Calculated properties

RPBE//rev-vdW-DF2 predicts that the reaction Rh(C2H4)2(Cp)* → Rh(C2H4)(Cp)* + C2H4* on Rh(111) precovered with 7.6 CO per nm² (surface cell area 1.57 nm²) has a coverage-induced shift of the transition-state energy from its clean-surface value, both relative to the gas phase of 1.34 eV.
rev-vdW-DF2 predicts that H elimination from adsorbed SiH3Cl to adsorbed SiH2Cl on Si-terminated CoSi2(111) carrying 3.4 EtCp/nm² (surface cell area 1.49 nm²) (remark: this method missed its lab check on clean surfaces' barriers; the layer has a lower arrangement that the search missed; the clean surface's cell may differ in width; DFT didn't follow the whole path; the clean surface's value is doubtful; it binds differently on the clean surface) has a coverage-induced shift of the transition-state energy from its clean-surface value, both relative to the gas phase of 0.92 eV.
RPBE//rev-vdW-DF2 predicts that the formation of 2 NH2* from N2H4* on Mo(110) with acac preadsorbed at an areal density of 2.3 nm⁻² (1.75 nm² cell, acac: acetylacetonate) (remark: the layer has a lower arrangement that the search missed; the clean surface's cell may differ in width) has a coverage-induced shift of the transition-state energy from its clean-surface value, both relative to the gas phase of 0.48 eV.
RPBE//rev-vdW-DF2 gives the reaction Ir(EtCp)(cod)* → Ir(cyclo[C(CHCH3)CHCHCHCH])(cod)* + H* on Ir(211) precovered with 1.1 (EtCp) per nm² (1.82 nm² cell, cod: 1,5-cyclooctadiene) (remark: the layer rearranges into a higher form than its reference, and a lower one may exist; the search may have missed a lower arrangement of the layer; the clean surface was searched harder than the layer) a coverage-induced shift of the transition-state energy from its clean-surface value, both relative to the gas phase of 0.97 eV.
optB88-vdW//rev-vdW-DF2 gives the reaction Ru(acac)2(CO)2* → Ru(CH3C(O)CHC(CH2)O)(acac)(CO)2* + H* on Ru(10-15) precovered with 4.1 CH3 per nm² (1.69 nm² cell, acac: acetylacetonate) (remark: the same calculation in rev-vdW-DF2 missed its lab check on clean surfaces' barriers; it binds differently on the clean surface) a coverage-induced shift of the transition-state energy from its clean-surface value, both relative to the gas phase of 1.12 eV.
r2SCAN+rVV10//rev-vdW-DF2 predicts that the reaction Ni(dmap)2* → Ni(CH3N(CH3)CH2C(CH3)O)(dmap)* + H* on Al/Ni-terminated NiAl(110) precovered with 21.9 Ni per nm² (1.64 nm² cell, dmap: 1-dimethylamino-2-propoxide) (remark: the same calculation in rev-vdW-DF2 missed its lab check on clean surfaces' barriers; may include the slab's own magnetism; the clean surface was searched harder than the layer; it binds differently on the clean surface) has a coverage-induced shift of the transition-state energy from its clean-surface value, both relative to the gas phase of -1.38 eV.
r2SCAN+rVV10//rev-vdW-DF2 predicts that the reaction HCl* → Cl* + H* on Si-terminated MnP-type RhSi(011) (axes b < a < c) precovered with 8.8 Cl per nm² (1.58 nm² cell) (remark: the same calculation in rev-vdW-DF2 missed its lab check on clean surfaces' barriers; the saddle has no imaginary mode on a rigid slab; it binds differently on the clean surface) has a coverage-induced shift of the transition-state energy from its clean-surface value, both relative to the gas phase of 0.45 eV.
rev-vdW-DF2 predicts that the reaction NiCp(NO)* → Ni(NO)* + (Cp)* on Ni/Si-terminated NiSi(111) precovered with 7.8 Ni per nm² (surface cell area 1.16 nm²) (remark: this method missed its lab check on clean surfaces' barriers; it binds differently on the clean surface) has a coverage-induced shift of the transition-state energy from its clean-surface value, both relative to the gas phase of -1.15 eV.
rev-vdW-DF2 predicts that the reaction Ru(chd)(CO)3* → Ru(cyclo[CH2CHCHCHCHCH])(CO)3* + H* on Al-terminated RuAl(100) precovered with 16.1 H per nm² (1.61 nm² cell, chd: 1,3-cyclohexadiene) (remark: this method missed its lab check on clean surfaces' barriers; it binds differently on the clean surface) has a coverage-induced shift of the transition-state energy from its clean-surface value, both relative to the gas phase of -0.32 eV.
optB88-vdW//rev-vdW-DF2 predicts that SiH3N(CH3)2* → SiH2N(CH3)2* + H* on Si-terminated IrSi(011) (b < a < c) with 5.1 F nm⁻² preadsorbed (surface cell area 1.57 nm²) (remark: the same calculation in rev-vdW-DF2 missed its lab check on clean surfaces' barriers; only an estimate, as no saddle converged; the clean surface's value is doubtful) has a coverage-induced shift of the transition-state energy from its clean-surface value, both relative to the gas phase of 0.38 eV.
optB88-vdW//rev-vdW-DF2 gives the reaction SiH4* + F* → SiH3* + HF* on Si-terminated Mo3Si(110) precovered with 17.7 F per nm² (1.35 nm² cell) (remark: the same calculation in rev-vdW-DF2 missed its lab check on clean surfaces' barriers; the surface itself rearranges; the layer rearranges into a higher form than its reference, and a lower one may exist; only an estimate, as no saddle converged; it binds differently on the clean surface) a coverage-induced shift of the transition-state energy from its clean-surface value, both relative to the gas phase of 3.10 eV.
rev-vdW-DF2 predicts that the reaction Ti(N(CH3)2)2Cl2* → Ti(CH3NCH2)(N(CH3)2)Cl2* + H* on Al-terminated γ-TiAl(110) precovered with 7.3 Cl per nm² (surface cell area 1.37 nm²) (remark: this method missed its lab check on clean surfaces' barriers; the layer has a lower arrangement that the search missed; the barrier may be too high, as the path starts above the reactants' lowest state; the surface itself rearranges; counts from the reactant's rearranged layer; the top may be too high, as its layer is in a higher form than the reactant's; the search may have missed a lower arrangement of the layer; may include a further rebuilding of the surface; the layer is metastable; the barrier may be too low, as DFT didn't follow the whole path; it binds differently on the clean surface) has a coverage-induced shift of the transition-state energy from its clean-surface value, both relative to the gas phase of 1.03 eV.
RPBE//rev-vdW-DF2 gives the reaction Cu(hfac)2* → Cu(hfac)* + hfac* on Al-terminated θ-CuAl2(001) precovered with 21.9 Cu per nm² (1.83 nm² cell, hfac: hexafluoroacetylacetonate) (remark: the surface itself rearranges; counts from the reactant's rearranged layer; the layer is metastable; only an estimate, as no saddle converged; it binds differently on the clean surface) a coverage-induced shift of the transition-state energy from its clean-surface value, both relative to the gas phase of 3.22 eV.
rev-vdW-DF2 gives the splitting of surface-bound Ni(CH2CHCH2)2 into adsorbed Ni(CH2CHCH2)(CH2CHCH) and one hydrogen adatom on the silicon-terminated (111) face of NiSi2 precovered with 7.8 chlorine atoms per square nanometer (surface cell area 1.15 nm²) (remark: this method missed its lab check on clean surfaces' barriers; the surface itself rearranges; the layer rearranges into a higher form than its reference, and a lower one may exist; it binds differently on the clean surface) a coverage-induced shift of the transition-state energy from its clean-surface value, both relative to the gas phase of 3.11 eV.
RPBE//rev-vdW-DF2 gives the reaction Pt(PF3)* → Pt* + PF3* on Si-terminated PtSi(011) (axes b < a < c) precovered with 12.7 Pt per nm² (surface cell area 1.58 nm²) (remark: the layer has a lower arrangement that the search missed; the barrier may be far too high, as the path may not begin at the reactant's lowest pose; the surface itself rearranges; counts from the reactant's rearranged layer; the top may be too high, as its layer is in a higher form than the reactant's; the layer is metastable; only an estimate, as no saddle converged) a coverage-induced shift of the transition-state energy from its clean-surface value, both relative to the gas phase of -1.13 eV.
optB88-vdW//rev-vdW-DF2 gives Al(C2H5)3* → Al(C2H5)2* + C2H5* on Al-terminated Al3Ta(110) with 17.2 preadsorbed Al atoms/nm² (surface cell area 1.4 nm²) (remark: the same calculation in rev-vdW-DF2 missed its lab check on clean surfaces' barriers; the surface itself rearranges; the clean surface's value is doubtful) a coverage-induced shift of the transition-state energy from its clean-surface value, both relative to the gas phase of 0.43 eV.
RPBE//rev-vdW-DF2 predicts that the step Al(CH3CH(CH2)CH3)3* ⟶ Al(CH3CH(CH2)CH3)2* + CH3CH(CH2)CH3* over Al/Sc-terminated Al3Sc(111) bearing 6.9 × 10¹⁴ Cl atoms cm⁻² (surface cell area 2.03 nm²) (remark: the layer rearranges into a higher form than its reference, and a lower one may exist; it binds differently on the clean surface) has a coverage-induced shift of the transition-state energy from its clean-surface value, both relative to the gas phase of 1.07 eV.